When the reaction CH2CCCH2CHC* + O* → CH2CCCHCHC* + OH* on Ir(211) is calculated with harmonic transition-state theory on r²SCAN+rVV10//rev-vdW-DF2 (remark: the same calculation in rev-vdW-DF2 missed its lab check on barriers), the log10 of the forward reaction rate per site in s⁻¹ at unit coverages and 200 °C is 0.9, the log10 of the forward reaction rate per site in s⁻¹ at unit coverages and 300 °C is 3.0, the log10 of the forward reaction rate per site in s⁻¹ at unit coverages and 400 °C is 4.4 and the log10 k_b (s⁻¹ per site, unit coverages) at 300 °C is 1.6.
We ran harmonic transition-state theory on r²SCAN+rVV10//rev-vdW-DF2 on cleavage of iodine from surface-bound SiBr2I2, with SiBr2I and I both staying adsorbed, on C54-TiSi2(111) terminated by silicon (remark: the same calculation in rev-vdW-DF2 missed its lab check on barriers) and found that its log10 k_fwd (s⁻¹) at 200 °C is 10.1, its log10 k_fwd (s⁻¹) at 300 °C is 10.7, its log10 k_fwd (s⁻¹) at 400 °C is 11.0, its log10 k_b (s⁻¹ per site, unit coverages) at 300 °C is 0.0 and its log10 of the reactive sticking coefficient at 300 °C is -1.7.
When the elementary step SiHI3* + * → SiI3* + H* on NbSi2(10-12) with Si termination is calculated with harmonic transition-state theory on r²SCAN+rVV10//rev-vdW-DF2 (remark: the same calculation in rev-vdW-DF2 missed its lab check on barriers; an adsorbate has partly split; the path may rise further; only an estimate, as no saddle converged), the log10 k_fwd (s⁻¹) at 200 °C is 8.7, the log10 k_fwd (s⁻¹) at 300 °C is 9.4 and the log10 k_fwd (s⁻¹) at 400 °C is 9.9.
When the splitting of surface-bound Ir(C2H4) into one iridium adatom and adsorbed C2H4 on the silicon-terminated (011) face of IrSi (unit-cell edges b < a < c) is calculated with harmonic transition-state theory on optB88-vdW//rev-vdW-DF2 (remark: the same calculation in rev-vdW-DF2 missed its lab check on barriers), the log10 k_fwd (s⁻¹) at 200 °C is -0.3, the log10 k_fwd (s⁻¹) at 300 °C is 2.1, the log10 k_fwd (s⁻¹) at 400 °C is 3.7 and the log10 k_b (s⁻¹ per site, unit coverages) at 300 °C is 8.3.
We ran harmonic transition-state theory on r²SCAN+rVV10//rev-vdW-DF2 on cleavage of chlorine from surface-bound AlClI3, with AlI3 and Cl both staying adsorbed, on θ-CuAl2(001) terminated by aluminum (remark: the same calculation in rev-vdW-DF2 missed its lab check on barriers; an adsorbate has partly split; no saddle was found on the path) and found that its log10 k_fwd (s⁻¹) at 200 °C is 11.7, its log10 k_fwd (s⁻¹) at 300 °C is 12.2 and its log10 k_fwd (s⁻¹) at 400 °C is 12.5.
We ran harmonic transition-state theory on r²SCAN+rVV10//rev-vdW-DF2 on the surface dissociation step SiC(ad) → C(ad) + Si(ad) on CoAl(110), Al/Co termination (remark: the same calculation in rev-vdW-DF2 missed its lab check on barriers; the slab's lower magnetic state isn't used) and found that its log10 k_fwd (s⁻¹) at 200 °C is 8.8, its log10 k_fwd (s⁻¹) at 300 °C is 9.5, its log10 k_fwd (s⁻¹) at 400 °C is 10.0 and its log10 k_b (s⁻¹ per site, unit coverages) at 300 °C is 3.7.
We ran harmonic transition-state theory on optB88-vdW//rev-vdW-DF2 on the reaction H2* → 2 H* on Ru(0001) precovered with 2.9 tmm per nm² (1.02 nm² cell, tmm: trimethylenemethane) (remark: the same calculation in rev-vdW-DF2 missed its lab check on clean surfaces' barriers; an adsorbed state may be short-lived) and found that its log10 k_fwd (s⁻¹) at 200 °C is 12.7, its log10 k_fwd (s⁻¹) at 300 °C is 12.7 and its log10 k_fwd (s⁻¹) at 400 °C is 12.8.
When the reaction MoCp(CO)2(NO)* + O* → Mo(cyclo[CCHCHCHCH])(CO)2(NO)* + OH* on Mo(110) is calculated with harmonic transition-state theory on optB88-vdW//rev-vdW-DF2 (remark: the same calculation in rev-vdW-DF2 missed its lab check on barriers; a much lower path may exist; further bonds break past the saddle), the log10 of the forward reaction rate per site in s⁻¹ at unit coverages and 200 °C is -13.0, the log10 of the forward reaction rate per site in s⁻¹ at unit coverages and 300 °C is -8.4 and the log10 of the forward reaction rate per site in s⁻¹ at unit coverages and 400 °C is -5.1.
When Ti(CH3C(CH2)CH3)Br3* → TiBr3* + CH3C(CH2)CH3* on the Al-terminated γ-TiAl(110) surface is calculated with harmonic transition-state theory on optB88-vdW//rev-vdW-DF2 (remark: the same calculation in rev-vdW-DF2 missed its lab check on barriers; the barrier may be far too high, as the path may not begin at the reactant's lowest pose; no saddle, as the path falls straight to the products), the log10 k_fwd (s⁻¹) at 200 °C is 11.0, the log10 k_fwd (s⁻¹) at 300 °C is 11.6, the log10 k_fwd (s⁻¹) at 400 °C is 12.0 and the log10 k_b (s⁻¹ per site, unit coverages) at 300 °C is 8.4.
When SiI3N(CH3)2(ads) → SiI2N(CH3)2(ads) + I(ads) on hexagonal MoSi2(10-11) (Si termination) is calculated with harmonic transition-state theory on r²SCAN+rVV10//rev-vdW-DF2 (remark: the same calculation in rev-vdW-DF2 missed its lab check on barriers; the surface itself rearranges), the log10 k_fwd (s⁻¹) at 200 °C is 10.4, the log10 k_fwd (s⁻¹) at 300 °C is 10.8, the log10 k_fwd (s⁻¹) at 400 °C is 11.1, the log10 k_b (s⁻¹ per site, unit coverages) at 300 °C is -3.3 and the log10 of the reactive sticking coefficient at 300 °C is -0.7.
We ran harmonic transition-state theory on rev-vdW-DF2 on the loss of one F atom from adsorbed AlH2F to the Al/Ni-terminated NiAl(110) surface, leaving AlH2* and F* (remark: this method missed its lab check on barriers) and found that its log10 k_fwd (s⁻¹) at 200 °C is 4.9, its log10 k_fwd (s⁻¹) at 300 °C is 6.4, its log10 k_fwd (s⁻¹) at 400 °C is 7.4, its log10 k_b (s⁻¹ per site, unit coverages) at 300 °C is 12.4 and its log10 of the reactive sticking coefficient at 300 °C is 0.0.
We ran harmonic transition-state theory on RPBE//rev-vdW-DF2 on bond scission in Ta(HF)(NH)F2* to give Ta(NH)F2* and HF* on the N-terminated ε-TaN(10-11) slab (remark: freeing the products takes more than this barrier; a reactant or product has no intact minimum) and found that its log10 k_fwd (s⁻¹) at 200 °C is 10.2, its log10 k_fwd (s⁻¹) at 300 °C is 10.6 and its log10 k_fwd (s⁻¹) at 400 °C is 10.9.